DFT results

[rev-vdW-DF2] SiO2(101) (α-cristobalite, 4.9 single silanols/nm²), band of the rock of CH3 bonded to Al (mixed with the motion of the slab's own bonds; 3 modes per cell) at the reacting site after the step O-SiMe3* + AlMe3 → O-AlMe2* + SiMe4 (earlier: SiMe3(NMe2) binds at O-H and loses NMe2 as HNMe2), in-plane cell area of 1.6 nm² (remark: not checked against measurements; the product may have lower forms; less sure, as it couples to atoms that were held): per-cell infrared absorption intensity for light polarized normal to the surface = 8.9 km/mol